Computed values

ferroelectric LN (#161), -0.5% strain applied along the [1-100] axis by HSE06@PBE → calculated direct gap Eg,dir 5.475 eV; vs measured: unstrained LiNbO3 (R3c): smallest direct gap = 3.8 eV (single crystal, optical absorption)
SnGe3S2Se2 (Pm), -1.2% uniaxial strain along [010] by PBEsol0 → calculated direct gap Eg,dir 2.317 eV
Sb2Se2Te (#166), +1% (0001) biaxial strain by HSE → calculated direct gap Eg,dir 0.395 eV
AlB3As4 (#187) by GGA-PBE → calculated direct gap Eg,dir 0.612 eV
cooperite (platinum monosulfide), +0.75% (001) biaxial strain by PBE0@PBE → calculated direct gap Eg,dir 2.433 eV; vs measured: unstrained PtS (P42/mmc): optical gap = 0.8 eV (298 K)
ordered GeS0.25Se0.75 (#6), -3% (001) biaxial strain by GW (G₀W₀@PBE) → calculated direct gap Eg,dir 0.741 eV
zirconium oxide (#137), -1% strain applied along the [100] axis by GLLB-SC → calculated direct gap Eg,dir 7.295 eV; vs measured: ZrO2 (tetragonal, P42/nmc): smallest direct gap = 5.87 eV (film, nanostructure, 5 nm layers in Al2O3 nanolaminate, Al2O3 absorption subtracted, optical transmission and reflection)
CdZnW2O8 (#3), -1% (001) biaxial strain by PBE0@PBE → calculated direct gap Eg,dir 5.432 eV